Crystal, Case, Functional, Remark, Result
gas-phase reaction InH3(NH3) → InH3 + NH3, -, a collision-limit estimate on CCSD(T)//PBE0-D3(BJ), not checked against measurements, "upper-bound log10 k(p→∞) at 200 °C, with k in s⁻¹ 8.3; upper-bound log10 k(p→∞) at 300 °C, with k in s⁻¹ 9.7; upper-bound log10 k(p→∞) at 400 °C, with k in s⁻¹ 10.6"
gas-phase reaction [PbMe2]2 → 2 PbMe2, -, a collision-limit estimate on ωB97M(2)//PBE0-D3(BJ), not checked against measurements, "upper-bound log10 k(p→∞) at 200 °C, with k in s⁻¹ 11.8; upper-bound log10 k(p→∞) at 300 °C, with k in s⁻¹ 12.9"
gas-phase reaction TaO(OEt)3 → TaO(OEt)2 + OEt, -, a collision-limit estimate on r2SCAN-D4//PBE0-D3(BJ), not checked against measurements, "upper-bound log10 k(p→∞) at 200 °C, with k in s⁻¹ -30.6; upper-bound log10 k(p→∞) at 300 °C, with k in s⁻¹ -21.8; upper-bound log10 k(p→∞) at 400 °C, with k in s⁻¹ -15.6"
gas-phase reaction FeCpMe(CO)2 → FeMe(CO)2 + Cp, -, a collision-limit estimate on PBE0-D3(BJ), not checked against measurements; a ground state's spin is unsure, "upper-bound log10 k(p→∞) at 200 °C, with k in s⁻¹ -13.5; upper-bound log10 k(p→∞) at 300 °C, with k in s⁻¹ -7.1; upper-bound log10 k(p→∞) at 400 °C, with k in s⁻¹ -2.7"
gas-phase reaction Ru(CO)4(PEt3) → Ru(CO)3(PEt3) + CO, -, a collision-limit estimate on ωB97M(2)//PBE0-D3(BJ), not checked against measurements, "upper-bound log10 k(p→∞) at 200 °C, with k in s⁻¹ 1.9; upper-bound log10 k(p→∞) at 300 °C, with k in s⁻¹ 4.7; upper-bound log10 k(p→∞) at 400 °C, with k in s⁻¹ 6.7"
the gas-phase reaction GeCl(OiPr)3 → GeCl(OiPr)2 + OiPr, -, a collision-limit estimate on CCSD(T)//PBE0-D3(BJ), not checked against measurements, "upper-bound log10 k(p→∞) at 200 °C, with k in s⁻¹ -22.9; upper-bound log10 k(p→∞) at 300 °C, with k in s⁻¹ -15.2; upper-bound log10 k(p→∞) at 400 °C, with k in s⁻¹ -9.8"
gas-phase reaction WCl2(NMe2)4 → WCl2(NMe2)3 + NMe2, -, a collision-limit estimate on r2SCAN-D4//PBE0-D3(BJ), not checked against measurements, "upper-bound log10 k(p→∞) at 200 °C, with k in s⁻¹ -0.8; upper-bound log10 k(p→∞) at 300 °C, with k in s⁻¹ 2.8; upper-bound log10 k(p→∞) at 400 °C, with k in s⁻¹ 5.3"
gas-phase reaction ZnCl(hmds) → ZnCl + hmds, hmds: bis(trimethylsilyl)amido, a collision-limit estimate on CCSD(T)//PBE0-D3(BJ), not checked against measurements, "upper-bound log10 k(p→∞) at 200 °C, with k in s⁻¹ -25.9; upper-bound log10 k(p→∞) at 300 °C, with k in s⁻¹ -18.0; upper-bound log10 k(p→∞) at 400 °C, with k in s⁻¹ -12.4"
the gas-phase reaction RuCpI(CO)2 → RuCp(CO)2 + I, -, a collision-limit estimate on ωB97M-V//PBE0-D3(BJ), not checked against measurements, "upper-bound log10 k(p→∞) at 200 °C, with k in s⁻¹ -8.5; upper-bound log10 k(p→∞) at 300 °C, with k in s⁻¹ -4.1; upper-bound log10 k(p→∞) at 400 °C, with k in s⁻¹ -0.9"
the gas-phase reaction SiCl(OiPr)3 → Si(OiPr)3 + Cl, -, a collision-limit estimate on PBE0-D3(BJ), not checked against measurements, "upper-bound log10 k(p→∞) at 200 °C, with k in s⁻¹ -37.0; upper-bound log10 k(p→∞) at 300 °C, with k in s⁻¹ -27.5; upper-bound log10 k(p→∞) at 400 °C, with k in s⁻¹ -20.8"
gas-phase reaction La(iPr-fmd)3 → La(iPr-fmd)2 + iPr-fmd, "iPr-fmd: N,N'-diisopropylformamidinato", a collision-limit estimate on r2SCAN-D4//PBE0-D3(BJ), not checked against measurements, "upper-bound log10 k(p→∞) at 200 °C, with k in s⁻¹ -27.7; upper-bound log10 k(p→∞) at 300 °C, with k in s⁻¹ -18.9; upper-bound log10 k(p→∞) at 400 °C, with k in s⁻¹ -12.8"
the gas-phase reaction GeMe3(SMe) → GeMe3 + SMe, -, a collision-limit estimate on PBE0-D3(BJ), not checked against measurements, "upper-bound log10 k(p→∞) at 200 °C, with k in s⁻¹ -17.1; upper-bound log10 k(p→∞) at 300 °C, with k in s⁻¹ -10.9; upper-bound log10 k(p→∞) at 400 °C, with k in s⁻¹ -6.5"
the gas-phase reaction InMe2(NMe2) → InMe(NMe2) + Me, -, a collision-limit estimate on ωB97M(2)//PBE0-D3(BJ), not checked against measurements, "upper-bound log10 k(p→∞) at 200 °C, with k in s⁻¹ -11.7; upper-bound log10 k(p→∞) at 300 °C, with k in s⁻¹ -6.4; upper-bound log10 k(p→∞) at 400 °C, with k in s⁻¹ -2.7"
gas-phase reaction InH2 → InH + H, -, a collision-limit estimate on ωB97M(2)//PBE0-D3(BJ), not checked against measurements, "upper-bound log10 k(p→∞) at 200 °C, with k in s⁻¹ -0.6; upper-bound log10 k(p→∞) at 300 °C, with k in s⁻¹ 2.2; upper-bound log10 k(p→∞) at 400 °C, with k in s⁻¹ 4.1"
gas-phase reaction GaMe2(OiPr) → GaMe(OiPr) + Me, -, a collision-limit estimate on PBE0-D3(BJ), not checked against measurements, "upper-bound log10 k(p→∞) at 200 °C, with k in s⁻¹ -15.3; upper-bound log10 k(p→∞) at 300 °C, with k in s⁻¹ -9.5; upper-bound log10 k(p→∞) at 400 °C, with k in s⁻¹ -5.4"
the gas-phase reaction ZrCl(OiPr)3 → ZrCl(OiPr)2 + OiPr, -, a collision-limit estimate on ωB97M(2)//PBE0-D3(BJ), not checked against measurements, "upper-bound log10 k(p→∞) at 200 °C, with k in s⁻¹ -33.8; upper-bound log10 k(p→∞) at 300 °C, with k in s⁻¹ -24.4; upper-bound log10 k(p→∞) at 400 °C, with k in s⁻¹ -17.7"
gas-phase reaction HfCp2Cl2 → HfCp2Cl + Cl, -, a collision-limit estimate on ωB97M(2)//PBE0-D3(BJ), not checked against measurements, "upper-bound log10 k(p→∞) at 200 °C, with k in s⁻¹ -32.8; upper-bound log10 k(p→∞) at 300 °C, with k in s⁻¹ -24.2; upper-bound log10 k(p→∞) at 400 °C, with k in s⁻¹ -18.1"
gas-phase reaction [Sn(NH2)2]2 → 2 Sn(NH2)2, -, a collision-limit estimate on PBE0-D3(BJ), not checked against measurements, "upper-bound log10 k(p→∞) at 200 °C, with k in s⁻¹ 4.2; upper-bound log10 k(p→∞) at 300 °C, with k in s⁻¹ 6.9; upper-bound log10 k(p→∞) at 400 °C, with k in s⁻¹ 8.8"
gas-phase reaction Zr(nPr)(NMe2)3 → Zr(NMe2)3 + nPr, -, a collision-limit estimate on CCSD(T)//PBE0-D3(BJ), not checked against measurements, "upper-bound log10 k(p→∞) at 200 °C, with k in s⁻¹ -12.2; upper-bound log10 k(p→∞) at 300 °C, with k in s⁻¹ -6.6; upper-bound log10 k(p→∞) at 400 °C, with k in s⁻¹ -2.7"
the gas-phase reaction [Hf(SH)4]2 → 2 Hf(SH)4, -, a collision-limit estimate on CCSD(T)//PBE0-D3(BJ), not checked against measurements, "upper-bound log10 k(p→∞) at 200 °C, with k in s⁻¹ 5.3; upper-bound log10 k(p→∞) at 300 °C, with k in s⁻¹ 8.0; upper-bound log10 k(p→∞) at 400 °C, with k in s⁻¹ 9.8"